First-principles data

| Compound | Space group | Case | Functional | Substitutional energy [eV] |
|---|---|---|---|---|
| ordered In0.5Ga0.25Al0.25As0.5P0.5 | P1 | Zn substituting for In (site 1 of 4), 1 in 8 | PET-MAD-S 1.6+D3(BJ) (machine-learned potential) | 0.22 |
| Hf2S2SeTe | P3m1 | Zr substituting for Hf (6-fold site), 1 in 8 | r²SCAN+D3(BJ) | -0.05 |
| GaAlO3 | R3c | Pb substituting for Ga, 1 in 8 | PET-OMat-S (machine-learned potential) | 4.35 |
| ordered Hf0.75Zr0.25C | Pmmm | vanadium substituting for Zr, 1 in 4 | PET-MAD-S 1.6 (machine-learned potential) | 1.57 |